First-principles data

Task: estimate the r2SCAN result for MoNbCN (Pm).
Answer: ⟨d⟩ from the Mo site to its 4 NNs 2.190 Å